DFT results

monoclinic SnCaO3 [C2/c, #15] by r²SCAN -> mh* along [101] 1.2 mₑ, effective mass of holes in the b direction 2.7 mₑ, mh* along [10−1] 9.0 mₑ
trigonal Ti6Sb2N [P-3m1, #164] by r²SCAN -> bare plasma frequency ωpl 2.46 eV, vF,rms 1.96 ×10⁵ m/s, ρ0λ product 17.1 ×10⁻¹⁶ Ω m², minimum plasma frequency 2.40 eV, largest intraband plasma frequency 2.56 eV, electrical resistivity times electron mean free path (ρ·λ) for transport along the best axis 16.5 ×10⁻¹⁶ Ω m²
monoclinic AuAg8Pt2 [C2/m, #12] by r²SCAN -> DOS(EF) 0.30 per eV per atom
orthorhombic PbCa3Po4 [Pmmm, #47] by r²SCAN+rVV10 -> E_hull 14 meV atom⁻¹, cohesive energy 3.73 eV/atom, mass per unit volume 6.90 g/cm^3, SOC-corrected formation energy -1.171 eV/atom